Calculations on Cu3(P2O7)2 (space group P-1) with DFT-r2SCAN yield an elastic constant (C11) of 135 GPa, an elastic constant (C12) of 15.2 GPa, an elastic constant (C13) of 32.8 GPa, an elastic constant (C22) of 106 GPa, an elastic constant (C23) of 23.1 GPa and an elastic constant (C33) of 67.3 GPa. Calculations on FeNi2Zn (space group P4/mmm) with DFT-r2SCAN yield a bulk modulus of 176 GPa.